Mg2IrH3 (I-42m) by DFT (PBEsol) → volume 11 Å³/atom
Pt2SbTe (R3m) by r2SCAN+rVV10 → spin polarisation of the current, negative for the minority spin 0.0 %, root-mean-square Fermi velocity 9.49 10⁵ m/s, lowest plasma frequency of any direction 4.89 eV, resistivity times mean free path 11.4 10⁻¹⁶ Ω m², resistivity times mean free path, along the best axis 9.5 10⁻¹⁶ Ω m², resistivity times mean free path, along the worst axis 19.4 10⁻¹⁶ Ω m²
CsRbF2 (Pmmn) by r2SCAN meta-GGA → volume 24 Å³/atom
RbHgF3 (P2_1) by r2SCAN meta-GGA → density 4.53 g/cm³, cohesive energy 2.86 eV/atom